When HfO$_{2}$ + 6.25 at.% Si (cation basis), orthorhombic Pbca, antipolar (epitaxially strained to the (001) plane of the polar phase at +2% biaxial strain, in its own lowest-energy orientation, single Hf$_{30}$Si$_{2}$O$_{64}$ SQS) is calculated with r2SCAN+rVV10, the Si effective coordination number is 3.9, the average bond length l$_{av}$ of Si is 1.680 Å, the Hf effective coordination number is 6.7, the average bond length l$_{av}$ of Hf is 2.143 Å, the O effective coordination number is 3.1 and the average bond length l$_{av}$ of O is 2.083 Å. We ran rev-vdW-DF2 on an ordered monolayer of the alcohol C8H18O (R-OH → RO* + H*, R = octyl, H* on a surface anion) on bare α-Al2O3(0001) (2.56 molecules per nm², 1 per cell) (remark: this kind of calculation missed its lab check) and found that its molecular layer thickness, taken as the vertical distance from the uncoated surface's top atom to the layer's top atom, H not counted is 6.8 Å. We ran scalar-relativistic CCSD(T) on an isolated neutral O–Ge atom pair (lowest-energy state found, zero impact parameter, as a function of c.m. collision energy) (remark: not checked against measurements) and found that its apsis of the collision at 1 eV is 1.243 Å, its apsis of the collision at 3 eV is 1.212 Å, its apsis of the collision at 10 eV is 1.133 Å, its apsis of the collision at 30 eV is 1.005 Å, its apsis of the collision at 100 eV is 0.806 Å and its apsis of the collision at 300 eV is 0.591 Å. We ran B2GP-PLYP-D3(BJ)//ωB97X-D3(BJ) on the gas-phase dissociation tBu-dad → (CH3)3CNCHCNC(CH3)3 + H (parent molecule: 1,4-di-tert-butyl-1,4-diazabutadiene) (remark: not checked against measurements) and found that its energy required to break the bond at T = 0 K is 3.98 eV. When tetragonal P42/nmc ZrO$_{2}$ with Gd and Ta substituting 6.25% and 6.25% of the cations, respectively (fully relaxed, single Zr$_{28}$Gd$_{2}$Ta$_{2}$O$_{64}$ SQS) is calculated with r2SCAN+rVV10 (remark: this method missed its lab check), the direction-averaged clamped-strain static permittivity is 46.4, the smallest principal static relative permittivity, strain-clamped is 20.7, the ε$_{2}$^S (static, ε$_{1}$^S ≤ ε$_{2}$^S ≤ ε$_{3}$^S, principal values) is 54.1 and the largest principal static ε$_{r}$ at constant strain is 64.4. We ran r2SCAN on r2SCAN+rVV10 geometries on intact adsorbed MeOH on clean C54 TiSi$_{2}$(001) surface (adsorbed at an areal density of 0.64/nm²) (remark: the thin slab distorts; the surface is metastable, as it has a lower form) and found that its work function with the adsorbate present is 3.28 eV. We ran r2SCAN on an O atom (bonded to 2 In and 2 Zn; 2.91 Å from the defect) at interstitial H (charge -1; as a hydroxyl; nearest metals Zn at 2.3 Å, Zn at 2.3 Å, Ga at 2.5 Å, Ga at 2.8 Å and In at 3.0 Å) in amorphous In-Ga-Zn-O (In:Ga:Zn = 1:1:2) (remark: such values missed their lab check; a learned potential made the glass; metals trap two of the electrons, and in HSE06 such forms are almost never as stable as charge +1) and found that its ¹⁷O quadrupole coupling constant (C_Q) is -1.01 MHz and its quadrupolar asymmetry parameter η$_{Q}$ is 0.63. We ran ωB97X-D3(BJ) on the gas-phase TS for protolytic formation of Rh(CH$_{2}$CHCH$_{2}$)$_{2}$(CH$_{3}$O) from Rh(CH$_{2}$CHCH$_{2}$)$_{3}$ and CH$_{3}$OH with release of CH$_{3}$CHCH$_{2}$ (S = 0 pathway) and found that its modulus of the imaginary frequency ω‡ is 1296 cm-1 and its Hirshfeld charge of the first reactant fragment is 0.11 e. When SiCl$_{2}$N(CH$_{3}$)$_{2}$ on Ni-terminated delta-Ni$_{2}$Si(100) (axes b < a < c) is calculated with rev-vdW-DF2, the adsorbate net charge from Bader charge analysis is 0.02 e, the work function change upon adsorption at one adsorbate per 1.05 nm² is -0.22 eV and the highest harmonic vibrational frequency of the adsorbate is 3010 cm-1. When an O vacancy near the SiO$_{2}$/4H-SiC(11$\bar{2}$0) interface (distance to interface 2 = 2.2 Å, in a-SiO$_{2}$, Si coordination number 2) is calculated with HISS (remark: one site in one model; a metastable level in HSE06; not converged with the cell's size; the same calculation in HSE06 missed its lab check), the defect level (+2/+1) above E$_{V}$ of 4H-SiC is 0.95 eV. We ran ωB97X-D3(BJ) on the transition state of the gas-phase reaction MoO2Br2 + SiH3NHSiH3 → MoO2(N(SiH3)2)Br + HBr (singlet path; second reactant: a molecular model of an imide bridge; surface modeled: silicon nitride) and found that its modulus of the imaginary frequency ω‡ is 608 cm-1 and its Hirshfeld charge of the first reactant fragment is -0.05 e. We ran transition-state theory on r2SCAN+rVV10 on the reaction WF6 → WF5* + F* at a full inhibitor layer of (dimethylamino)trimethylsilane (bound by SiMe3(NMe2) + H* → SiC3H9* + C2H7N; 2.8 per nm²), less one molecule per cell, on amorphous SiO2 with 4.1 OH per nm² (1.45 nm² cell, gas at 10 Pa) (remark: not checked against measurements; an unconfirmed saddle; one patch of a glass that a learned potential made; the product can fall back, so it assumes a further step that takes 1 s; the slab has a lower form; with estimated vibrations) and found that its log10 of the net rate per site in s⁻¹ at 250 °C, ignoring competing reactions is -7.5, its log10 of the net rate per site in s⁻¹ at 400 °C, ignoring competing reactions is -9.0 and its log10 of the net rate per site in s⁻¹ at 550 °C, ignoring competing reactions is -9.9. We ran r2SCAN+rVV10 on a free-standing (001) film of 6 cation layers cut from β (C2/m) Ga2O3 (indexed on a 12.2 × 3.0 × 5.8 Å cell, 2×1 cell, with 2 × (O replaced by NH) on each face per 37 Å² cell) (remark: not checked against measurements) and found that its ECN of cation layer 1 from each surface, averaged over the two sides is 3.9, its ECN of cation layer 2 from each surface, averaged over the two sides is 4.6 and its ECN of cation layer 3 from each surface, averaged over the two sides is 4.9. When the reaction [C4H10O3Si]H* + MoCl5 → [C4H10O3Si]MoCl4* + HCl at a full inhibitor layer of butyltrihydroxysilane (bound by Si(nBu)(OH)3 → SiC4H11O3* + ½ H2; 5.6 per nm²), less one molecule per cell, on TiN (100), bare (at a gas pressure of 10 Pa, in a 1.78 nm² simulation cell) is calculated with transition-state theory on rev-vdW-DF2//r2SCAN+rVV10 (remark: not checked against measurements; with estimated vibrations), the decadic logarithm of the reverse reaction rate constant, k in s⁻¹, at 400 °C is 9.5 and the log10 of the reaction probability at 400 °C is -12.4. When a C atom (bonded to 3 H and Al, and to Co of the surface) of intact adsorbed AlMe3 on bare CoSi2(111), ending in a Si-Co-Si trilayer (coverage 0.91 per nm²) is calculated with r2SCAN ΔSCF on r2SCAN+rVV10 geometries (remark: not checked against measurements; at best metastable, as a reacted form is lower), the C 1s binding energy shift relative to C bonded to 3 H and Al in gas-phase trimethylaluminum, with the work function of the adsorbate-free surface added is -0.44 eV, the initial-state part of the C 1s shift (relative to C bonded to 3 H and Al in gaseous AlMe3, after adding the adsorbate-free surface's work function) is 2.57 eV and the final-state (screening) part of the C 1s shift (relative to C bonded to 3 H and Al in gaseous AlMe3, after adding the adsorbate-free surface's work function) is -3.01 eV. We ran scalar-relativistic r2SCAN on an isolated neutral Ca–Br atom pair (in the lowest electronic state located) and found that its E$_{HOMO}$ at R = 0.25 Å is -3.78 eV, its E$_{HOMO}$ at R = 0.3 Å is -3.43 eV, its E$_{HOMO}$ at R = 0.35 Å is -3.20 eV, its E$_{HOMO}$ at R = 0.4 Å is -3.31 eV, its E$_{HOMO}$ at R = 0.45 Å is -4.80 eV and its E$_{HOMO}$ at R = 0.5 Å is -4.38 eV. We ran PBE0-D3(BJ)/SMD//B3LYP-D4 on SiGe etching by aqueous OH⁻ plus N(CH$_{3}$)$_{4}$⁺ (cluster Ge(SiH$_{3}$)(OH)$_{2}$-SiH$_{3}$, Ge-Si bond broken) (3 extra explicit H2O, [preassociated etchant] = 1 M, associative mechanism) (remark: this method missed its lab check) and found that its ΔG$_{PC}$ relative to isolated reactants (T = 25 °C) is -11.6 kJ/mol. We ran r2SCAN+rVV10 on the reaction Zn* + 2 F* + SiBr4(g) → Zn vacancy + ZnFBr(g) + SiFBr3(g) at a top Zn atom (originally bonded to 4 F and 1 O) on fluorinated wurtzite ZnO(10-10), with 11.9 F per nm² (1.34 nm² cell) (remark: this method missed its lab check on which materials etch; the surface is metastable, as it has a lower form) and found that its energy change of the overall reaction per etched atom is 1.38 eV. When the gas-phase dissociative electron attachment e⁻ + CH2=C=O → CH2C + O⁻ (parent molecule: ketene) is calculated with ωB97M-V//ωB97X-D3(BJ) (remark: not checked against measurements), the thermochemical threshold at 0 K is 5.80 eV. We ran LAK on BaAu2Sb2 (P21/m) (r2SCAN structure, axes b < a < c) (remark: without dispersion, so weakly bound layers or chains may lie too far apart) and found that its ⟨v$_{F}$⟩ is 7.43 ×10⁵ m/s. When single Ta atom on freestanding pristine monolayer MoTe$_{2}$ in the 1H phase (transition-state structure for through-plane migration across the sheet) is calculated with r2SCAN+rVV10 (remark: the spin state depends on the k-mesh; the top is a crossing of two electronic states), the local magnetic moment on the Ta atom from Hirshfeld partitioning is 1.95 μB and the net spin moment is 3 μB. When Cu_W in a-Ru$_{46}$W$_{28}$N$_{26}$ (averaged over the different sites) is calculated with r2SCAN (remark: a learned potential made the glass), the QTAIM charge of Cu is 0.33 e, the Bader volume of Cu is 11.1 Å³, the magnetic moment of Cu is 0.0 μB and the shortest Cu–X distance (X = any atom) is 2.02 Å. When the reaction H2O* + Cl* → HCl* + OH* on Ir(111) is calculated with rev-vdW-DF2, the O-H separation at the saddle point for the dissociating bond is 3.53 Å, the H–Cl distance in the transition state, forming bond is 1.31 Å, the TS imaginary mode frequency with a frozen slab (absolute value) is 182 cm-1, the Bader charge on the adsorbate in the transition state (net) is -0.29 e and the ZPE difference between transition state and initial state is -0.13 eV. We ran PBEsol ΔSCF on r2SCAN+rVV10 geometries on a C atom (in C2H11AlHfN3; bonded to 3 H and Al; C-Al 1.97 Å) of the adsorbed product of the step Hf-N-H* + AlMe3 → Hf-N-AlMe2* + CH4 (earlier: HfCl4 binds at N-H and loses Cl as HCl, then NH3 replaces the grafted group's Cl with NH2, releasing HCl (three times)) on β-Si3N4(0001) with 6.0 NH2 and 6.0 NH per nm² (coverage 0.67 per nm²) (remark: not checked against measurements; the product may have lower forms) and found that its C 1s core-electron binding energy shift (ΔCEBE) relative to C attached to 3 H and Al in an isolated Al(CH3)3 molecule is -2.61 eV.